Simulation summary

Within r2SCAN meta-GGA, Ag2GaAlSe4 in I-4 is found to have a volumetric mass density of 5.28 g/cm³, a formation energy with respect to competing phases of 1 meV/atom and a cohesive energy of 3.43 eV atom⁻¹.

Within r2SCAN meta-GGA, antifluorite Mg2Ge in Fm-3m, No. 225 is found to have an average volume per atom of 21 Å³/atom.

Within r2SCAN+U with independent particles and r2SCAN+U's gap, where absorption reaches 1 per μm, double perovskite Ca2FeWO6 in P21/c (gap: own, wavelength: 500, thickness: 500) (remark: by direct transitions alone, 0.16 eV above the indirect gap) is found to have an optical absorption edge taken at α = 1 μm⁻¹ of 1.93 eV.

Gd3Ga5O12 in Ia-3d was studied in HSE06 hybrid DFT, where its computed energy band gap equals 5.2 eV. When Gd3Ga5O12 (Ia-3d) is measured, the band gap is 5.7 eV (garnet, 298 K).

Within HSE06 hybrid DFT, CaMg2Sb2 in P-3m1 is found to have a computed energy band gap of 1.3 eV.

Pd2SbPo in P-6m2 was studied in r2SCAN+rVV10, where its average volume per atom equals 22 Å³/atom.

CaZrO3 in R3c was studied in r2SCAN meta-GGA, where its volumetric mass density equals 4.50 g/cm³, its formation energy with respect to competing phases equals 12 meV/atom and its cohesive energy equals 6.84 eV atom⁻¹. Experimentally, CaZrO3 (perovskite type, Pnma) has a density of 4.621 g/cm³ (X-ray cell volume).

TiSc4N5 in I4/mmm, No. 139 was studied in DFT (PBEsol), where its ρ(300 K) for 8 nm × 8 nm wire equals 46.2 μΩ cm.

NiGd2As2 in P6_3/mmc, No. 194 was studied in DFT (PBEsol), where its volumetric mass density equals 8.48 g/cm³, its formation energy with respect to competing phases equals 5 meV/atom and its density of states at the Fermi energy equals 0.25 per eV per atom.

ZnHoCsTe3 in Cmcm, No. 63 was studied in Boltzmann equation in r2SCAN, where its fractional contribution of intermode tunnelling to κ_ph at room temperature from the phonon Boltzmann equation in r2SCAN equals 8.10 %, its highest-to-lowest directional ratio of lattice thermal conductivity κ_l at room temperature obtained by solving the BTE with r2SCAN force constants equals 4.22, its minimum over directions of the lattice thermal conductivity κ_l at room temperature from r2SCAN Boltzmann transport equals 0.35 W/m·K, its mean relative phonon linewidth at room temperature (r2SCAN) equals 2.6 % and its Tr(κ_L)/3 (r2SCAN, T = 300 K) equals 0.895 W/m·K.

Within r2SCAN meta-GGA, Zr2Ni2In in P4/mbm is found to have a volumetric mass density of 8.04 g/cm³, a formation energy with respect to competing phases of -65 meV/atom, a cohesive energy of 5.16 eV atom⁻¹ and a density of states at the Fermi energy of 0.56 per eV per atom.

The (31-3) facet of Ag5Mg2Li5 in C2/m, No. 12 was studied in r2SCAN meta-GGA, where its surface energy σ equals 0.7 J/m².

Within r2SCANh, brookite TiO2 in Pbca, No. 61 is found to have a low-frequency dielectric constant of 58. Experimentally, it has a static permittivity of 80 (brookite, natural mineral sample).

Sr2SeS in R-3m was studied in r2SCAN meta-GGA, where its r2SCAN-BTE phonon thermal conductivity at room temperature, maximised over all directions equals 7.29 W/m·K.

Ca2Ni3O8 in C2/m was studied in r2SCAN meta-GGA, where its r2SCAN-BTE phonon thermal conductivity at room temperature, maximised over all directions equals 23.15 W/m·K.

Ti4HfN in C2/c, No. 15 was studied in DFT (PBEsol), where its bulk modulus equals 141 GPa.

RuAlO4 in P2_1/c, No. 14 was studied in r2SCAN meta-GGA, where its G-modulus equals 116 GPa and its modulus of elasticity in tension equals 300 GPa.

Within HSE06 hybrid DFT, Al4AsP3 in P-43m, No. 215 is found to have a computed E_g^dir of 1.96 eV, a bandgap calculated with spin–orbit coupling (SOC) of 1.91 eV, a volumetric mass density of 2.71 g/cm³ and a formation energy with respect to competing phases of 6 meV/atom.

LaNi4In6 in I-42m was studied in r2SCAN meta-GGA, where its formation energy equals -0.4 eV atom⁻¹.

The (331) surface of Heusler Ni2HfAl in Fm-3m (no spin) was studied in r2SCAN meta-GGA, where its work function φ equals 4.3 eV.

The (110) facet of Tl4LaBa3 in P4/mmm, No. 123 was studied in r2SCAN meta-GGA, where its work function φ equals 2.9 eV.

Within r2SCAN meta-GGA, In2AgSm in P4/mmm, No. 123 (remark: 4f moments left out) is found to have a net magnetic moment μ of 0.0 μB/atom.

MnRbTe2 in I-4m2, No. 119 was studied in r2SCAN+DMFT at 600 K with a fixed double counting, where its thermoelectric power factor S²σ of the paramagnetic phase at 600 K from DMFT equals 0.6 μW/(cm K²).

The (011) facet of post-perovskite IrNaO3 was studied in r2SCAN meta-GGA, where its surface energy σ equals 0.9 J/m².